Computed values

Task: estimate the BEEF-vdW result for CdSn5Te3Se3 (No. 1) (remark: doubtful: it includes the strain energy of another functional's geometry).
Answer: formation energy referenced to the C2/m phases of Sn5CdSe6 and Sn5CdTe6 -0.911 meV/atom

Q: What does BEEF-vdW give for Sn5CdTe5Se (Cm) (remark: doubtful: it includes the strain energy of another functional's geometry)?
A: The formation energy referenced to the C2/m phases of Sn5CdSe6 and Sn5CdTe6 is 1.424 meV/atom.